Simulation summary

Au/o-ZrO2/Au stack in short circuit ((001)-oriented Pca2_1 film, (111)-oriented metal), MFM stack with abrupt interfaces, single-domain FE of 8 cation layers, FCC gold strained to the FE lattice, P counted from nonpolar cubic fluorite by TASK on r2SCAN+rVV10 geometries (remark: the same calculation in r2SCAN+rVV10 missed its lab check; an electrode reconstructed; includes any change in the interface's bonding) => change in electron Schottky barrier height on polarization reversal (P away from minus toward the electrode) -0.18 eV
low-cristobalite SiO2(101) carrying 4.9 single silanol (≡Si–OH) sites per nm², etch step (*O)SiF(CH3)2 + HF(g) + NH3(g) → *OH + NH3(g) + SiF2(CH3)2(g) (HF breaking the last Si-O back bond, with NH3 as the proton's relay), simulation cell of 1.63 nm² by r2SCAN+rVV10 (remark: this method missed its lab check on barriers; a barrierless path may exist; a higher saddle may lie on the way; a proton is already shared or passed in the adsorbed state) => reaction barrier measured from the adsorbed initial state 0.97 eV, maximum energy increase from any state to any later state along the reaction path, counting desorption 1.80 eV